Simulation summary

GGA-PBEsol predicts that MnFeGa2 in Fm-3m has a bulk modulus of 169 GPa.
HSE12s+SOC gives GaAu2Y3 in P4/mmm, #123 a bulk modulus of 80 GPa.
PET-OMat-S (machine-learned potential) gives Ga2CoFeMn8 in P-1, #2 a bulk modulus of 90 GPa.
SevenNet-l3i5 (machine-learned potential) predicts that Al2In3Sb2As3 in R3m, #160 has a bulk modulus of 49 GPa.
GGA-PBEsol gives Ga3AlGeSb2Te in Cm, #8 a bulk modulus of 52 GPa.
GGA-PBEsol gives CuKS in Cmcm, #63 a bulk modulus of 48 GPa.
MACE-MPA-0 (machine-learned potential) gives ZnIr2Zr in P4/mmm, #123 a bulk modulus of 219 GPa.
rVV10 predicts that In2Ga2SSe3 in Cm has a bulk modulus of 30 GPa.
GGA-PBEsol gives AuMo4C2As in P-6m2, #187 a bulk modulus of 233 GPa.
DFT-LDA predicts that AuSr2Sb in Amm2, #38 has a bulk modulus of 50 GPa.
SevenNet-l3i5+D3(BJ) (machine-learned potential) predicts that Sc3HF2Br3I3 in Cm has a bulk modulus of 27 GPa.
PET-OMAD-S (machine-learned potential) predicts that NbTa in Fd-3m, #227 has a bulk modulus of 161 GPa.
GGA-PBEsol gives Al6PdCa in P4/mmm, #123 a bulk modulus of 80 GPa.
AM05 gives Be4Te3O in P-43m, #215 a bulk modulus of 76 GPa.
GGA-PBEsol predicts that GaRhZr4 in I422, #97 has a bulk modulus of 130 GPa.
SevenNet-l3i5 (machine-learned potential) predicts that Al2CuY in Cmcm, #63 (remark: doubtful: it relaxed to a cell whose proportions differ from the given one's by over 8%) has a bulk modulus of 87 GPa.
GGA-PBEsol gives Au2Mg2Ca in I4/mmm, #139 a bulk modulus of 62 GPa.
PET-MAD-S 1.6 (machine-learned potential) predicts that V2WC3 in Cm, #8 has a bulk modulus of 273 GPa.
EAM (force field) predicts that MoW2Ta in C2/m, #12 has a bulk modulus of 267 GPa.
PET-MAD-S 1.6+D3(BJ) (machine-learned potential) predicts that InBN2 in I-42d, #122 has a bulk modulus of 251 GPa.
MACE-MPA-0 (machine-learned potential) predicts that In3SbSe2 in I4/mmm, #139 has a bulk modulus of 40 GPa.
PET-OMAD-S (machine-learned potential) predicts that In2Te5 in I4/m, #87 has a bulk modulus of 23 GPa.
GGA-PBEsol gives InCuSn2 in P4/mmm, #123 a bulk modulus of 62 GPa.
SevenNet-l3i5 (machine-learned potential) gives MgZnHg4Se4Te2 in Cm a bulk modulus of 39 GPa.
GGA-PBEsol gives PdCaF6 in Fm-3m, #225 a bulk modulus of 59 GPa.
HSE predicts that Zn2AuTi in P4/mmm, #123 has a bulk modulus of 120 GPa.
HSE gives CsNaIn2O2 in Cm a bulk modulus of 18 GPa.
PET-OMAD-S (machine-learned potential) predicts that BaGa2Al4 in Cmmm has a bulk modulus of 52 GPa.
PET-OMAD-S (machine-learned potential) gives PtLaP in P-6m2, #187 a bulk modulus of 125 GPa.
HSE gives ZnTiMg in P4/nmm, #129 a bulk modulus of 71 GPa.
r²SCAN gives GaBN2 in P-4m2, #115 a bulk modulus of 270 GPa.
EAM (force field) gives CuAg2Mo2 in I4mm, #107 (remark: doubtful: it relaxed to a cell whose proportions differ from the given one's by over 8%) a bulk modulus of 122 GPa.